Simulation summary

formula & space group & system & method & work function [eV] \\
\hline
uranium nickel germanide (U₂NiGe₂) & C2/m & (111) face & DFT-r2SCAN & 3.69 \\
IrCuB & Fdd2 & (110) surface & DFT-r2SCAN & 4.74 \\
aluminum germanide (AlGe) & P1̄ & (001) face & DFT-r2SCAN & 4.13 \\
(113) intermetallic Ta₂CoAl₈ surface & P4/mmm & spin-restricted & DFT-r2SCAN & 4.60 \\
SrPt2As2 & P21/c & (10-2) surface & r2SCAN+rVV10 & 4.55 \\
(110) iridium oxide surface & P4₂/mnm & - & DFT-r2SCAN & 6.02 \\
RbIn2As2 & C2/m & (20-1) surface & r2SCAN+rVV10 & 4.39 \\
Nb4NiGe & I422 & (103) surface, no spin & DFT-r2SCAN & 4.06 \\